{"formula": "Ca₆SiGeO₂", "sg": "Imm2, no. 44", "xc": "vdW-DF3-opt1", "mixing energy relative to Ca₃SiO and Ca₃GeO in the Imma structure [meV atom⁻¹]": 0.111}